Simulation summary

tetragonal In3SnTe4 (I4/mmm) was studied in r2SCAN+rVV10, where its orbital-resolved DOS at EF for In 5s (eV⁻¹ per In atom) equals 0.34, its orbital-resolved DOS at EF for In 5p (eV⁻¹ per In atom) equals 0.15, its orbital-resolved DOS at EF for Sn 5s (eV⁻¹ per Sn atom) equals 0.049, its orbital-resolved DOS at EF for Sn 5p (eV⁻¹ per Sn atom) equals 0.21, its orbital-resolved DOS at EF for Te 5s (eV⁻¹ per Te atom) equals 0.019 and its orbital-resolved DOS at EF for Te 5p (eV⁻¹ per Te atom) equals 0.32.

Within r²SCAN, hexagonal Sc3PdAu2In3 (P-62m) is found to have an orbital-resolved DOS at EF for Sc 3d (eV⁻¹ per Sc atom) of 0.64, an orbital-resolved DOS at EF for Pd 4d (eV⁻¹ per Pd atom) of 0.10, an orbital-resolved DOS at EF for Au 5d (eV⁻¹ per Au atom) of 0.054, an orbital-resolved DOS at EF for In 5s (eV⁻¹ per In atom) of 0.023 and an orbital-resolved DOS at EF for In 5p (eV⁻¹ per In atom) of 0.23.

Within r²SCAN, tetragonal Y2Ni3AuSn4 (P-4m2) is found to have an orbital-resolved DOS at EF for Y 4d (eV⁻¹ per Y atom) of 0.58, an orbital-resolved DOS at EF for Ni 3d (eV⁻¹ per Ni atom) of 0.46, an orbital-resolved DOS at EF for Au 5d (eV⁻¹ per Au atom) of 0.095, an orbital-resolved DOS at EF for Sn 5s (eV⁻¹ per Sn atom) of 0.036 and an orbital-resolved DOS at EF for Sn 5p (eV⁻¹ per Sn atom) of 0.27.

Within r²SCAN, cubic MnIrCuGa (F-43m) is found to have an orbital-resolved DOS at EF for Mn 3d (eV⁻¹ per Mn atom) of 0.30, an orbital-resolved DOS at EF for Ir 5d (eV⁻¹ per Ir atom) of 0.36, an orbital-resolved DOS at EF for Cu 3d (eV⁻¹ per Cu atom) of 0.096, an orbital-resolved DOS at EF for Ga 4s (eV⁻¹ per Ga atom) of 0.032 and an orbital-resolved DOS at EF for Ga 4p (eV⁻¹ per Ga atom) of 0.29.

tetragonal SrRu2Zn2B (P4/mmm) was studied in r²SCAN, where its orbital-resolved DOS at EF for Sr 4d (eV⁻¹ per Sr atom) equals 0.31, its orbital-resolved DOS at EF for Ru 4d (eV⁻¹ per Ru atom) equals 1.39, its orbital-resolved DOS at EF for Zn 3d (eV⁻¹ per Zn atom) equals 0.022 and its orbital-resolved DOS at EF for B 2p (eV⁻¹ per B atom) equals 0.14.

rhombohedral Y8ZnGe3Te4 (R-3m) was studied in r2SCAN+rVV10, where its orbital-resolved DOS at EF for Y 4d (eV⁻¹ per Y atom) equals 0.53, its orbital-resolved DOS at EF for Zn 3d (eV⁻¹ per Zn atom) equals 0.010, its orbital-resolved DOS at EF for Ge 4s (eV⁻¹ per Ge atom) equals 0.002, its orbital-resolved DOS at EF for Ge 4p (eV⁻¹ per Ge atom) equals 0.13, its orbital-resolved DOS at EF for Te 5s (eV⁻¹ per Te atom) equals 0.003 and its orbital-resolved DOS at EF for Te 5p (eV⁻¹ per Te atom) equals 0.059.

orthorhombic Ba2AgBi3 (Pmm2) was studied in r2SCAN+rVV10, where its orbital-resolved DOS at EF for Ba 5d (eV⁻¹ per Ba atom) equals 0.27, its orbital-resolved DOS at EF for Ag 4d (eV⁻¹ per Ag atom) equals 0.029, its orbital-resolved DOS at EF for Bi 6s (eV⁻¹ per Bi atom) equals 0.034 and its orbital-resolved DOS at EF for Bi 6p (eV⁻¹ per Bi atom) equals 0.37.

GdAg2Zn3 (P6/mmm) was studied in r²SCAN, where its orbital-resolved DOS at EF for Gd 5d (eV⁻¹ per Gd atom) equals 1.16, its orbital-resolved DOS at EF for Gd 4f (eV⁻¹ per Gd atom) equals 0.061, its orbital-resolved DOS at EF for Ag 4d (eV⁻¹ per Ag atom) equals 0.047 and its orbital-resolved DOS at EF for Zn 3d (eV⁻¹ per Zn atom) equals 0.008.

tetragonal Y4Rh3Zn (P4/mmm) was studied in r²SCAN, where its orbital-resolved DOS at EF for Y 4d (eV⁻¹ per Y atom) equals 0.49, its orbital-resolved DOS at EF for Rh 4d (eV⁻¹ per Rh atom) equals 0.51 and its orbital-resolved DOS at EF for Zn 3d (eV⁻¹ per Zn atom) equals 0.013.

Within r²SCAN, rhombohedral Y4Zn3Sn (R-3m) is found to have an orbital-resolved DOS at EF for Y 4d (eV⁻¹ per Y atom) of 1.05, an orbital-resolved DOS at EF for Zn 3d (eV⁻¹ per Zn atom) of 0.016, an orbital-resolved DOS at EF for Sn 5s (eV⁻¹ per Sn atom) of 0.028 and an orbital-resolved DOS at EF for Sn 5p (eV⁻¹ per Sn atom) of 0.073.

orthorhombic La4SbAs2S (Imma) was studied in r2SCAN+rVV10, where its orbital-resolved DOS at EF for S 3p (eV⁻¹ per S atom) equals 0.039.

Within r²SCAN, Ba4ZnSi3 (Pmm2) is found to have an orbital-resolved DOS at EF for Ba 5d (eV⁻¹ per Ba atom) of 0.33, an orbital-resolved DOS at EF for Zn 3d (eV⁻¹ per Zn atom) of 0.004 and an orbital-resolved DOS at EF for Si 3p (eV⁻¹ per Si atom) of 0.13.

orthorhombic BaSrAuSi3 (Fmmm) was studied in r²SCAN, where its orbital-resolved DOS at EF for Ba 5d (eV⁻¹ per Ba atom) equals 0.30, its orbital-resolved DOS at EF for Sr 4d (eV⁻¹ per Sr atom) equals 0.16, its orbital-resolved DOS at EF for Au 5d (eV⁻¹ per Au atom) equals 0.020 and its orbital-resolved DOS at EF for Si 3p (eV⁻¹ per Si atom) equals 0.12.

Ba2Pt3Ga (Pmm2) was studied in r²SCAN, where its orbital-resolved DOS at EF for Ba 5d (eV⁻¹ per Ba atom) equals 0.32, its orbital-resolved DOS at EF for Pt 5d (eV⁻¹ per Pt atom) equals 0.39, its orbital-resolved DOS at EF for Ga 4s (eV⁻¹ per Ga atom) equals 0.079 and its orbital-resolved DOS at EF for Ga 4p (eV⁻¹ per Ga atom) equals 0.54.

Within r²SCAN, tetragonal Ca5Au2In (I4/mcm) is found to have an orbital-resolved DOS at EF for Ca 3d (eV⁻¹ per Ca atom) of 0.41, an orbital-resolved DOS at EF for Au 5d (eV⁻¹ per Au atom) of 0.033, an orbital-resolved DOS at EF for In 5s (eV⁻¹ per In atom) of 0.019 and an orbital-resolved DOS at EF for In 5p (eV⁻¹ per In atom) of 0.69.

Within r²SCAN, tetragonal Ca2Rh4ZnGe3 (P-4m2) is found to have an orbital-resolved DOS at EF for Ca 3d (eV⁻¹ per Ca atom) of 0.27, an orbital-resolved DOS at EF for Rh 4d (eV⁻¹ per Rh atom) of 0.38, an orbital-resolved DOS at EF for Zn 3d (eV⁻¹ per Zn atom) of 0.013, an orbital-resolved DOS at EF for Ge 4s (eV⁻¹ per Ge atom) of 0.048 and an orbital-resolved DOS at EF for Ge 4p (eV⁻¹ per Ge atom) of 0.36.

Within r2SCAN+rVV10, Ba5RhI5 (C2/m) is found to have an orbital-resolved DOS at EF for Ba 5d (eV⁻¹ per Ba atom) of 0.56, an orbital-resolved DOS at EF for Rh 4d (eV⁻¹ per Rh atom) of 0.088 and an orbital-resolved DOS at EF for I 5p (eV⁻¹ per I atom) of 0.020.

monoclinic Na3Cr2PaTe6 (C2/m) was studied in r2SCAN+rVV10, where its orbital-resolved DOS at EF for Cr 3d (eV⁻¹ per Cr atom) equals 0.51, its orbital-resolved DOS at EF for Pa 6d (eV⁻¹ per Pa atom) equals 0.082, its orbital-resolved DOS at EF for Pa 5f (eV⁻¹ per Pa atom) equals 1.48, its orbital-resolved DOS at EF for Te 5s (eV⁻¹ per Te atom) equals 0.010 and its orbital-resolved DOS at EF for Te 5p (eV⁻¹ per Te atom) equals 0.14.

BiPtInO6 (P42nm) was studied in r²SCAN, where its orbital-resolved DOS at EF for Bi 6s (eV⁻¹ per Bi atom) equals 0.002, its orbital-resolved DOS at EF for Bi 6p (eV⁻¹ per Bi atom) equals 0.00, its orbital-resolved DOS at EF for Pt 5d (eV⁻¹ per Pt atom) equals 0.12, its orbital-resolved DOS at EF for In 5s (eV⁻¹ per In atom) equals 0.00, its orbital-resolved DOS at EF for In 5p (eV⁻¹ per In atom) equals 0.001 and its orbital-resolved DOS at EF for O 2p (eV⁻¹ per O atom) equals 0.038.

monoclinic Cu2Au8In (C2/m) was studied in r²SCAN, where its orbital-resolved DOS at EF for Cu 3d (eV⁻¹ per Cu atom) equals 0.11, its orbital-resolved DOS at EF for Au 5d (eV⁻¹ per Au atom) equals 0.079, its orbital-resolved DOS at EF for In 5s (eV⁻¹ per In atom) equals 0.17 and its orbital-resolved DOS at EF for In 5p (eV⁻¹ per In atom) equals 0.38.

Nb14FePt (P4/mmm) was studied in r²SCAN, where its orbital-resolved DOS at EF for Nb 4d (eV⁻¹ per Nb atom) equals 0.64, its orbital-resolved DOS at EF for Fe 3d (eV⁻¹ per Fe atom) equals 0.80 and its orbital-resolved DOS at EF for Pt 5d (eV⁻¹ per Pt atom) equals 0.22.

monoclinic La2RhPdZn (P21/m) was studied in r²SCAN, where its orbital-resolved DOS at EF for La 5d (eV⁻¹ per La atom) equals 0.76, its orbital-resolved DOS at EF for La 4f (eV⁻¹ per La atom) equals 0.083, its orbital-resolved DOS at EF for Rh 4d (eV⁻¹ per Rh atom) equals 0.30, its orbital-resolved DOS at EF for Pd 4d (eV⁻¹ per Pd atom) equals 0.11 and its orbital-resolved DOS at EF for Zn 3d (eV⁻¹ per Zn atom) equals 0.007.

Within r²SCAN, orthorhombic Hf4NbRh3 (Pmmm) is found to have an orbital-resolved DOS at EF for Hf 5d (eV⁻¹ per Hf atom) of 0.47, an orbital-resolved DOS at EF for Nb 4d (eV⁻¹ per Nb atom) of 1.15 and an orbital-resolved DOS at EF for Rh 4d (eV⁻¹ per Rh atom) of 0.31.

orthorhombic Hf3AlO (Cmcm) was studied in r²SCAN, where its orbital-resolved DOS at EF for Hf 5d (eV⁻¹ per Hf atom) equals 0.65, its orbital-resolved DOS at EF for Al 3p (eV⁻¹ per Al atom) equals 0.16 and its orbital-resolved DOS at EF for O 2p (eV⁻¹ per O atom) equals 0.087.

monoclinic Ti4Mo2Al3C3 (C2/c) was studied in r²SCAN, where its orbital-resolved DOS at EF for Ti 3d (eV⁻¹ per Ti atom) equals 0.54, its orbital-resolved DOS at EF for Mo 4d (eV⁻¹ per Mo atom) equals 0.59, its orbital-resolved DOS at EF for Al 3p (eV⁻¹ per Al atom) equals 0.12 and its orbital-resolved DOS at EF for C 2p (eV⁻¹ per C atom) equals 0.064.

Within r²SCAN, tetragonal VCo2Al3 (P4/mmm) is found to have an orbital-resolved DOS at EF for V 3d (eV⁻¹ per V atom) of 0.64, an orbital-resolved DOS at EF for Co 3d (eV⁻¹ per Co atom) of 0.37 and an orbital-resolved DOS at EF for Al 3p (eV⁻¹ per Al atom) of 0.11.

tetragonal Ba5Au2In (I4/mcm) was studied in r²SCAN, where its orbital-resolved DOS at EF for Ba 5d (eV⁻¹ per Ba atom) equals 0.91, its orbital-resolved DOS at EF for Au 5d (eV⁻¹ per Au atom) equals 0.039, its orbital-resolved DOS at EF for In 5s (eV⁻¹ per In atom) equals 0.025 and its orbital-resolved DOS at EF for In 5p (eV⁻¹ per In atom) equals 1.23.

orthorhombic Y4CS3 (Cmmm) was studied in r²SCAN, where its orbital-resolved DOS at EF for Y 4d (eV⁻¹ per Y atom) equals 0.44, its orbital-resolved DOS at EF for C 2p (eV⁻¹ per C atom) equals 0.076 and its orbital-resolved DOS at EF for S 3p (eV⁻¹ per S atom) equals 0.058.

FePt2Cu (P4/mmm) was studied in r²SCAN, where its orbital-resolved DOS at EF for Fe 3d (eV⁻¹ per Fe atom) equals 0.45, its orbital-resolved DOS at EF for Pt 5d (eV⁻¹ per Pt atom) equals 0.16 and its orbital-resolved DOS at EF for Cu 3d (eV⁻¹ per Cu atom) equals 0.099.

Within r²SCAN, tetragonal Ni4RhZn5 (P4/mmm) is found to have an orbital-resolved DOS at EF for Ni 3d (eV⁻¹ per Ni atom) of 0.52, an orbital-resolved DOS at EF for Rh 4d (eV⁻¹ per Rh atom) of 0.31 and an orbital-resolved DOS at EF for Zn 3d (eV⁻¹ per Zn atom) of 0.011.

Within r²SCAN, tetragonal CrNi6Ag (P4/mmm) is found to have an orbital-resolved DOS at EF for Cr 3d (eV⁻¹ per Cr atom) of 1.30, an orbital-resolved DOS at EF for Ni 3d (eV⁻¹ per Ni atom) of 1.06 and an orbital-resolved DOS at EF for Ag 4d (eV⁻¹ per Ag atom) of 0.15.

Within r²SCAN, monoclinic YIrSi (P21/c) is found to have an orbital-resolved DOS at EF for Y 4d (eV⁻¹ per Y atom) of 0.36, an orbital-resolved DOS at EF for Ir 5d (eV⁻¹ per Ir atom) of 0.18 and an orbital-resolved DOS at EF for Si 3p (eV⁻¹ per Si atom) of 0.15.